Computed values

crystal	space group	system	method	remark	total magnetic moment per cell [μB]	highest spin magnetic moment among all atomic sites [μB]
Na4TlCl4Br	R-3m	neutral Cl vacancy (next to 6 Na), 30-atom cell	DFT (PBEsol)	doubtful: the moment doesn't fit the electron count, so bands are partly filled on this k-mesh	0.556	0.039
ε-GaSe	-	neutral F interstitial defect, 32 atoms per supercell	rSCAN	doubtful	0.222	0.019